DFT results

We ran hybrid DFT (HSE06) on a (010)-oriented surface of E-type Gd$_{2}$Si$_{2}$O$_{7}$ (Pnma, no. 62) (Gd termination above 2 O, from the bulk band edges) and found that its ionization potential (IP) is 5.09 eV.